Calculated properties

With r²SCAN, we obtain for a neutral vacancy on the sulfur sublattice in zinc-blende ZnS (F-43m, No. 216) (in the sulfur-rich limit) an E_f of 4.08 eV. Calculations on a neutral C vacancy in Fe2C (Pnnm) (C-rich) with r²SCAN yield an E_f of -0.53 eV. Calculations on a neutral vacancy on the magnesium sublattice in cubic La4MgRu (F-43m, No. 216) (in the magnesium-rich limit) with r²SCAN yield an E_f of 1.37 eV. Calculations on a neutral vacancy on the copper sublattice in orthorhombic Cu2SiS3 (Cmc21, No. 36) (in the copper-rich limit) with r²SCAN yield an E_f of 0.40 eV. With r²SCAN+rVV10, we obtain for a neutral O vacancy in C7H8O2S (P21/c) (site 4e at 0.04 0.6 0.18, O-rich) an E_f of 2.45 eV. With r²SCAN, we obtain for a neutral vacancy on the platinum sublattice in C15 Laves phase BaPt2 (in the platinum-rich limit) an E_f of 1.62 eV. With r²SCAN, we obtain for a neutral vacancy on the copper sublattice in tetragonal BaCu8P4 (I4/m, No. 87) (Wyckoff site 8h, x = 0.01, y = 0.37, z = 0, copper-rich growth) an E_f of 0.56 eV. Calculations on a neutral vacancy on the oxygen sublattice in orthorhombic SrSn2O3 (Pcca, No. 54) (8f (0.07, 0.16, 0.95), under oxygen-rich growth conditions) with r²SCAN+rVV10 yield an E_f of 4.81 eV. Calculations on a neutral vacancy on the sulfur sublattice in rhombohedral Sc2InS (R-3m, No. 166) (in the sulfur-rich limit) with r²SCAN yield an E_f of 5.01 eV. With r²SCAN, we obtain for a neutral vacancy on the silicon sublattice in monoclinic CoAlSi (P21/m, No. 11) (in the silicon-rich limit) (remark: ends as Co on Si's site beside a vacancy of Co) an E_f of 2.02 eV. Calculations on a neutral Sm vacancy in SmScHgTl (F-43m) (Sm-rich) with r²SCAN yield an E_f of 1.44 eV. Calculations on a neutral Ca vacancy in Ca7Ge2NbN9 (P21/m) (site 2e at 0.09 0.25 0.2, Ca-rich) with r²SCAN yield an E_f of 6.06 eV. Calculations on a neutral vacancy on the niobium sublattice in hexagonal Nb3Se4 (P63/m, No. 176) (in the niobium-rich limit) with r²SCAN yield an E_f of 1.91 eV. Calculations on a neutral vacancy on the zinc sublattice in tetragonal ordered Mg0.5Zn0.5Se (I-42d, No. 122) (in the zinc-rich limit) with r²SCAN+rVV10 yield an E_f of 4.27 eV. With r²SCAN, we obtain for a neutral vacancy on the bismuth sublattice in orthorhombic Sc5Bi3 (Pnma, No. 62) (4c site (0.47, 0.25, 0.1), under Bi-rich conditions) an E_f of 2.88 eV. Calculations on a neutral vacancy on the lithium sublattice in rhombohedral Li8Pb3 (R-3m, No. 166) (6c site (0, 0, 0.27), under Li-rich conditions) with r²SCAN yield an E_f of 0.84 eV. Calculations on a neutral Sn vacancy in SnSb2Te4 (R-3m) (Sn-rich) with r²SCAN+rVV10 yield an E_f of 0.36 eV. With r²SCAN, we obtain for a neutral Ti vacancy in Ti5Se8 (C2/m) (site 2a at 0 0 0, Ti-rich) an E_f of 2.11 eV. With r²SCAN, we obtain for a neutral vacancy on the zinc sublattice in hexagonal LaCo4Zn (P-6m2, No. 187) (in the zinc-rich limit) (remark: Another defect let the crystal relax to a form that is 8 meV per atom lower, so the crystal may be unstable, though in a metal so small a gain may come from the sampling of k-points) an E_f of 0.63 eV. With r²SCAN, we obtain for a neutral vacancy on the niobium sublattice in M-fergusonite LuNbO4 (in the niobium-rich limit) (remark: ends as O on Nb's site beside a vacancy of O) an E_f of 14.18 eV. Calculations on a neutral vacancy on the titanium sublattice in orthorhombic ordered TiGe0.5Si1.5 (C2221, No. 20) (Wyckoff 4a, (x, y, z) = (0.25, 0, 0), Ti-rich chemical potentials) with r²SCAN yield an E_f of 3.79 eV. With r²SCAN, we obtain for a neutral O vacancy in SrAl2O(BO3)2 (R-3c) (site 6a at 0 0 0.25, O-rich) an E_f of 5.86 eV. Calculations on a neutral vacancy on the copper sublattice in tetragonal BaCuTeF (P4/nmm, No. 129) (in the copper-rich limit) with r²SCAN yield an E_f of -0.09 eV. With r²SCAN, we obtain for a neutral vacancy on the potassium sublattice in monoclinic K2Ru(SO4)2·6H2O (P21/c, No. 14) (in the potassium-rich limit) an E_f of 2.68 eV. With r²SCAN, we obtain for a neutral vacancy on the carbon sublattice in orthorhombic Sc3NiC4 (Immm, No. 71) (in the carbon-rich limit) an E_f of 1.55 eV. Calculations on a neutral vacancy on the sulfur sublattice in orthorhombic CoUS3 (Pnma, No. 62) (Wyckoff 8d, x = 0.17, y = 0.55, z = 0.67, sulfur-rich growth) with r²SCAN yield an E_f of 2.05 eV. With r²SCAN, we obtain for a neutral vacancy on the tungsten sublattice in monoclinic KErW2O8 (in the tungsten-rich limit) an E_f of 13.55 eV. Calculations on a neutral vacancy on the silicon sublattice in tetragonal Hf3Si2 (P4/mbm, No. 127) (in the silicon-rich limit) with r²SCAN yield an E_f of 3.60 eV. With r²SCAN, we obtain for a neutral vacancy on the nickel sublattice in Heusler MgNi2In (Fm-3m, No. 225) (in the nickel-rich limit) an E_f of 0.00 eV. With r²SCAN, we obtain for a neutral vacancy on the barium sublattice in beta-BaB4O7 (in the barium-rich limit) an E_f of 11.14 eV. Calculations on a neutral vacancy on the aluminum sublattice in tetragonal MgInAlSe4 (I-4, No. 82) (in the aluminum-rich limit) with r²SCAN+rVV10 yield an E_f of 4.69 eV. Calculations on a neutral vacancy on the magnesium sublattice in monoclinic MgZn2O3 (Cc, No. 9) (in the magnesium-rich limit) with r²SCAN yield an E_f of 8.83 eV.